{"compound": "an isolated pair of neutral He and Y atoms", "system": "lowest electronic state found, head-on collision, by centre-of-mass energy", "method": "scalar-relativistic ωB97M-V", "remark": "not checked against measurements", "minimum internuclear distance at a collision energy of 1000 eV [Å]": 0.2526, "minimum internuclear distance at a collision energy of 3000 eV [Å]": 0.143}
{"compound": "As + Ir system (two neutral atoms in free space)", "system": "lowest electronic state found, head-on collision, by centre-of-mass energy", "method": "scalar-relativistic MP2", "remark": "not checked against measurements", "minimum internuclear distance at a collision energy of 1000 eV [Å]": 0.676, "minimum internuclear distance at a collision energy of 3000 eV [Å]": 0.501}
{"compound": "Zr + Ta system (two neutral atoms in free space)", "system": "lowest electronic state found, head-on collision, by centre-of-mass energy", "method": "scalar-relativistic PBE0", "remark": "not checked against measurements", "minimum internuclear distance at a collision energy of 300 eV [Å]": 0.934, "minimum internuclear distance at a collision energy of 1000 eV [Å]": 0.699, "minimum internuclear distance at a collision energy of 3000 eV [Å]": 0.516}
{"compound": "Ni + Sb system (two neutral atoms in free space)", "system": "lowest electronic state found, head-on collision, by centre-of-mass energy", "method": "scalar-relativistic ωB97M-V", "remark": "not checked against measurements", "minimum internuclear distance at a collision energy of 1 eV [Å]": 1.865, "minimum internuclear distance at a collision energy of 3 eV [Å]": 1.765, "minimum internuclear distance at a collision energy of 10 eV [Å]": 1.576, "minimum internuclear distance at a collision energy of 30 eV [Å]": 1.355, "minimum internuclear distance at a collision energy of 100 eV [Å]": 1.098, "minimum internuclear distance at a collision energy of 300 eV [Å]": 0.865}
{"compound": "Re + Bi system (two neutral atoms in free space)", "system": "lowest electronic state found, head-on collision, by centre-of-mass energy", "method": "scalar-relativistic CCSD(T)", "remark": "not checked against measurements", "minimum internuclear distance at a collision energy of 300 eV [Å]": 1.049}
{"compound": "Cr + Zr system (two neutral atoms in free space)", "system": "lowest electronic state found, head-on collision, by centre-of-mass energy", "method": "scalar-relativistic MP2", "remark": "not checked against measurements", "minimum internuclear distance at a collision energy of 100 eV [Å]": 0.994, "minimum internuclear distance at a collision energy of 300 eV [Å]": 0.797, "minimum internuclear distance at a collision energy of 1000 eV [Å]": 0.581, "minimum internuclear distance at a collision energy of 3000 eV [Å]": 0.4017}
{"compound": "an isolated pair of neutral Si and Cl atoms", "system": "lowest electronic state found, head-on collision, by centre-of-mass energy", "method": "scalar-relativistic Hartree-Fock", "remark": "not checked against measurements", "minimum internuclear distance at a collision energy of 1000 eV [Å]": 0.423, "minimum internuclear distance at a collision energy of 3000 eV [Å]": 0.2567}
{"compound": "Al + Rh system (two neutral atoms in free space)", "system": "lowest electronic state found, head-on collision, by centre-of-mass energy", "method": "scalar-relativistic MP2", "remark": "not checked against measurements", "minimum internuclear distance at a collision energy of 1000 eV [Å]": 0.517, "minimum internuclear distance at a collision energy of 3000 eV [Å]": 0.3481}
{"compound": "S + Mn system (two neutral atoms in free space)", "system": "lowest electronic state found, head-on collision, by centre-of-mass energy", "method": "scalar-relativistic MP2", "remark": "not checked against measurements", "minimum internuclear distance at a collision energy of 1 eV [Å]": 1.614, "minimum internuclear distance at a collision energy of 3 eV [Å]": 1.536, "minimum internuclear distance at a collision energy of 10 eV [Å]": 1.363, "minimum internuclear distance at a collision energy of 30 eV [Å]": 1.148, "minimum internuclear distance at a collision energy of 100 eV [Å]": 0.893, "minimum internuclear distance at a collision energy of 300 eV [Å]": 0.690}
{"compound": "an isolated pair of neutral Ne and As atoms", "system": "lowest electronic state found, head-on collision, by centre-of-mass energy", "method": "scalar-relativistic Hartree-Fock", "remark": "not checked against measurements", "minimum internuclear distance at a collision energy of 1 eV [Å]": 2.277, "minimum internuclear distance at a collision energy of 3 eV [Å]": 1.895, "minimum internuclear distance at a collision energy of 10 eV [Å]": 1.405, "minimum internuclear distance at a collision energy of 30 eV [Å]": 1.120, "minimum internuclear distance at a collision energy of 100 eV [Å]": 0.871, "minimum internuclear distance at a collision energy of 300 eV [Å]": 0.656}
{"compound": "an isolated pair of neutral Sr and Sn atoms", "system": "lowest electronic state found, head-on collision, by centre-of-mass energy", "method": "scalar-relativistic r2SCAN", "remark": "not checked against measurements", "minimum internuclear distance at a collision energy of 1000 eV [Å]": 0.692, "minimum internuclear distance at a collision energy of 3000 eV [Å]": 0.4862}
{"compound": "an isolated pair of neutral Rb and Te atoms", "system": "lowest electronic state found, head-on collision, by centre-of-mass energy", "method": "scalar-relativistic Hartree-Fock", "remark": "not checked against measurements", "minimum internuclear distance at a collision energy of 1 eV [Å]": 2.443, "minimum internuclear distance at a collision energy of 3 eV [Å]": 2.266, "minimum internuclear distance at a collision energy of 10 eV [Å]": 1.944, "minimum internuclear distance at a collision energy of 30 eV [Å]": 1.598, "minimum internuclear distance at a collision energy of 100 eV [Å]": 1.250, "minimum internuclear distance at a collision energy of 300 eV [Å]": 0.955}